crystal  system  theory  electron affinity [eV]
NASICON-type MnTi4(PO4)6  (0001)-oriented surface, Ti-terminated, with 3 O beneath, from the bulk band edges  HSE06 hybrid DFT  4.59